Computed values

KFe4HC13O13 (space group Cc) by r2SCAN+rVV10 -> ratio of bulk modulus to shear modulus 2.12, longitudinal speed of sound 3.33 km/s, S-wave velocity V_S 1.79 km/s, average speed of sound 2.00 km/s, characteristic Debye temperature Θ 248 K, κ_min 0.67 W m⁻¹ K⁻¹